| compound | symmetry | system | method | remark | result |
|---|---|---|---|---|---|
| Co2P2O7 | P21/c | - | PBEsol+DMFT at 600 K with no U on the anions | - | optical absorption edge of the insulator at α = 5 μm⁻¹ from dynamical mean-field theory 5.7 eV; DMFT absorption coefficient at 633 nm 0.0 per μm; reflectivity at 633 nm (DMFT) 8 %; E_g (paramagnetic, DMFT optics) 3.8 eV; DMFT solar absorptance of an insulating film 200 nm thick 0.00 % |
| A-site-ordered perovskite Sn4Cu3SrO12 | - | - | r²SCAN, with a whole hole | - | absorption cross-section at the first O K-edge peak with a full core hole 0.261 Mb; energy of the first absorption maximum at the oxygen K edge in the full-core-hole (FCH) approximation 530.12 eV; O K-edge energy at the first inflection point (full core hole) 529.7 eV; position of the most intense feature in the oxygen K-edge spectrum calculated with a full 1s hole 535.3 eV |
| RhPtZn3Sn2 intermetallic | P63/mmc | - | r²SCAN, for the best-conducting or the mean polarisation | above a zero of ε1 at 2.33 eV that is too damped to count | lowest plasmon energy for the most conductive or the average polarisation 13.92 eV |
| ZrFeSi | Pnma | - | r²SCAN+DMFT at 600 K with a fixed double counting | - | resistivity change with the assumed scattering rate scaled by 0.1 19 %; S²σ (paramagnetic, DMFT, T = 600 K) 0.1 μW/(cm K²); κ_el (DMFT, PM phase, T = 600 K) 9.4 W m⁻¹ K⁻¹ |
| samarium magnesium platinum oxide Sm2MgPtO6 | P21/c | - | HSE06 | - | HSE06 lattice thermal conductivity in the a direction at 300 K from the phonon BTE 5.41 W m⁻¹ K⁻¹; bb component of the lattice thermal conductivity tensor at 300 K (BTE with HSE06 force constants) 5.78 W m⁻¹ K⁻¹; κ_L along c at 300 K (HSE06, phonon BTE) 5.67 W m⁻¹ K⁻¹; phonon mean-free-path at a normalised accumulated thermal conductivity of 0.5 at 300 K (Peierls–Boltzmann equation, HSE06) 53.4 nm; directionally averaged lattice thermal conductivity κ_L of the isotopically pure crystal at 300 K from the HSE06 phonon BTE 5.63 W m⁻¹ K⁻¹; relative contribution of four-phonon processes to the scattering of heat-carrying modes at 300 K, from the Boltzmann transport equation with HSE06 7.6 % |
| zinc gallium oxide ZnGa10O16 | R3m | - | HSE06 | - | calculated band gap E_g 3.99 eV |
| AlInCu2TeS3 | P1 | - | HSE06 | - | calculated E_g^dir 1.70 eV |
| Li2AuSn | F-43m | wavelength: 633, thickness: 10 | PBEsol, for the best-conducting or the mean polarisation | - | lowest plasmon energy for the most conductive or the average polarisation 2.12 eV |
| thallium manganese fluoride Tl2Mn3F8 | C2/m | - | r²SCAN+U | - | ΔH_f -2.61 eV atom⁻¹ |
| GaPSe2S2 | C2 | - | r²SCAN+rVV10 | - | elastic shear modulus 18 GPa; E-modulus 45 GPa |
| MnCoB3 | Cmcm | - | r2SCAN | - | elastic shear modulus 164 GPa; E-modulus 402 GPa |
| barium silver phosphide BaAgP | P63/mmc | - | phonons at Γ and the response to a field (r²SCAN+rVV10) | - | zero-frequency dielectric constant ε(0) given to AMSET 21.0; effective phonon energy for polar optical scattering 26 meV |
| Ca3SbBO3 | P63/mmc | - | r²SCAN+rVV10 | - | crystallographic density D_x 3.47 g cm⁻³; E_compound − E_competing phases -37 meV/atom; cohesive energy (E_coh) 5.67 eV atom⁻¹ |
| RhAuSn2 intermetallic | P-3m1 | - | r2SCAN | - | ΔH_f -0.34 eV atom⁻¹ |
| TmMgSn | I4/mmm | - | r2SCAN | - | incompressibility 64 GPa |
| Sr2Zn5Si3 | P4mm | - | r2SCAN | - | lowest intraband plasma frequency over all polarization directions 2.12 eV; maximum plasma frequency over all directions 4.70 eV; unscreened plasma frequency along a 4.70 eV; Drude plasma frequency for E ∥ b 4.70 eV; c-axis plasma frequency 2.12 eV; root mean square Fermi velocity 6.92 10⁵ m/s |
| sodium cadmium chloride NaCdCl3 | Pnma | - | HSE06 | - | calculated band gap E_g 4.52 eV |
| pyrite-type CdSe2 | Pa-3 | - | Boltzmann equation in r²SCAN+rVV10 | - | wave-like tunneling fraction of the lattice thermal conductivity at 300 K from the Boltzmann transport equation with r2SCAN 13.08 %; ratio of κ_L in the most conductive direction to that in the least conductive at 300 K (Boltzmann transport, r²SCAN) 1.00; smallest eigenvalue of the κ_L tensor at 300 K (r2SCAN-BTE) 1.70 W m⁻¹ K⁻¹; average frequency-normalised phonon linewidth at 300 K (Boltzmann transport, r2SCAN) 4.29 %; direction-averaged lattice contribution to the thermal conductivity at 300 K from Boltzmann transport theory at the r2SCAN level 1.70 W m⁻¹ K⁻¹; average lattice thermal conductivity at 300 K for a grain size of 20 nm (r2SCAN+rVV10) 0.893 W m⁻¹ K⁻¹ |
| ScTiAs | P4/nmm | - | r²SCAN+rVV10 | - | ΔH_f -1.14 eV atom⁻¹ |
| barium uranium oxide Ba2UO5 | C2/c | - | r2SCAN | - | largest eigenvalue of κ_lat (r2SCAN, phonon BTE, T = 300 K) 4.09 W m⁻¹ K⁻¹ |
| strontium vanadium oxide SrV4O9 | P4/n | - | r2SCAN | - | total magnetic moment per atom 0.00 Bohr magnetons per atom |
| strontium calcium oxide SrCa3O4 | Cmmm | - | PBEsol | - | elastic shear modulus 73 GPa; E-modulus 178 GPa |
| magnesium cadmium selenide MgCd2Se3 | Imm2 | - | Boltzmann equation in r²SCAN+rVV10 | - | wave-like tunneling fraction of the lattice thermal conductivity at 300 K from the Boltzmann transport equation with r2SCAN 1.63 %; ratio of κ_L in the most conductive direction to that in the least conductive at 300 K (Boltzmann transport, r²SCAN) 1.35; smallest eigenvalue of the κ_L tensor at 300 K (r2SCAN-BTE) 4.18 W m⁻¹ K⁻¹; average frequency-normalised phonon linewidth at 300 K (Boltzmann transport, r2SCAN) 1.76 %; direction-averaged lattice contribution to the thermal conductivity at 300 K from Boltzmann transport theory at the r2SCAN level 4.94 W m⁻¹ K⁻¹ |
| Ag2TeS3 | Cc | - | r²SCAN+rVV10 | - | incompressibility 31 GPa |